| Crystal | Space group | Method | Bulk modulus K [GPa] |
|---|---|---|---|
| SnPbTi2O6 | No. 107 | PBEsol | 73 |